First-principles data

r²SCAN gives MgSc3C (Pm-3m, No. 221) a net moment of 0.19 μB/atom. r²SCAN predicts that GaZn2Ca (Amm2, No. 38) has a net moment of 0.00 μB/atom. r²SCAN predicts that ZrHf3N2 (Pm, No. 6) has a net moment of 0.00 μB/atom. HSE gives HgS2 (Pa-3) a net moment of 0.00 μB/atom. r²SCAN+rVV10 predicts that AlGa2N3 (Imm2, No. 44) has a net moment of 0.00 μB/atom. r²SCAN+rVV10 gives RhMn2 (I4/mmm, No. 139) a net moment of 0.00 μB/atom. r²SCAN gives Nb3Sr2LiO10 (I-4m2, No. 119) a net moment of 0.00 μB/atom. r²SCAN predicts that AlGa3Ni9Mn3 (Pm-3m, No. 221) has a net moment of 0.95 μB/atom. r²SCAN+rVV10 predicts that KTlZrS3 (P21/m) has a net moment of 0.00 μB/atom. r²SCAN gives MgZrF6 (Fm-3m) a net moment of 0.00 μB/atom. HSEsol gives Al15GaAg16Te8Se24 (P1, No. 1) a net moment of 0.00 μB/atom. r²SCAN predicts that Bi25O38 (P1) (remark: the magnetic order is undecided) has a net moment of 0.02 μB/atom.